formula	space group	system	method	remark	result	expt.
Al6Sb5As	Pm	neutral Sb vacancy (site 2 of 5), 24-atom cell	mBJ	doubtful	total magnetic moment per cell 0.004 Bohr magnetons; largest local magnetic moment (spin contribution) 0.000 Bohr magnetons	-
aluminum monophosphide	Cmc2$_{1}$	-	PBE0@PBE	-	computed band gap 3.31 eV	AlP (F-43m): band gap 2.45 eV (300 K, indirect)
AgTe$_{2}$Se	I4/mmm	-	GGA-PBE	-	computed band gap 0.00 eV	-
Mg$_{8}$S$_{6}$SeTe	Cm	-	SevenNet-l3i5+D3(BJ) (machine-learned potential)	-	K$_{0}$ 55 GPa	-
Al$_{4}$Ga$_{3}$P$_{7}$	R3m	Pb at the Ga position (PbGa) (site 3 of 3), substitution level 1/9	r2SCAN meta-GGA	doubtful	total magnetic moment per cell 0.250 Bohr magnetons; largest local magnetic moment (spin contribution) 0.027 Bohr magnetons	-
stannite CZGeSe	-	-	r2SCAN meta-GGA	-	computed largest energy gap near the Fermi level 0.219 eV; computed occupied-unoccupied gap 0.090 eV	Cu2ZnGeSe4 (phase not stated): band gap 1.57 eV (300 K, direct, average or recommended value)
IrNiGe2	Pmn21	-	SevenNet-l3i5 (machine-learned potential)	-	mean atomic volume 14.9 Å³/atom	-
TiHfGe$_{2}$ (010) surface	Amm2	film thickness 7.7 Å	GGA-PBEsol	-	electronic DOS in a window of about ±0.2 eV centered on the Fermi energy 0.788 states/eV per atom	-
GeSi$_{5}$N$_{8}$	I$\bar{4}$	Ce at the Si position (CeSi) (site 2 of 2), substitution level 1/10	SevenNet-0 (machine-learned potential)	-	substitution energy E$_{sub}$ 0.04 eV	-
WCoP (001) surface	Pnma	film thickness 13.5 Å	GGA-PBE	-	WF 4.34 eV	-
TiPtSi	Pnma	(010) surface, 5.7 Å film	GGA-PBEsol	-	mean nearest-neighbour (NN) spacing 2.440 angstrom; slab thickness d between the centres of the outermost atoms 4.101 angstrom; minimum atomic pair distance r$_{min}$ 2.314 angstrom	-
Mg18Te17S	R3m	-	LAK	-	computed largest energy gap near the Fermi level 3.212 eV; computed occupied-unoccupied gap 3.212 eV	-